(001) tetragonal Ba4Sc3O8 surface in I4/mmm, tetragonal | DFT-r2SCAN | ionization potential (IP) 2.57 eV
NiIr3Si2 in P-4m2 | DFT-r2SCAN | mass per unit volume 13.50 g/cm^3 | formation energy ΔE_cp relative to the most competing phases 34 meV/atom | energy of cohesion 6.43 eV per atom | electronic density of states at the Fermi level N(E_F) 0.54 per eV per atom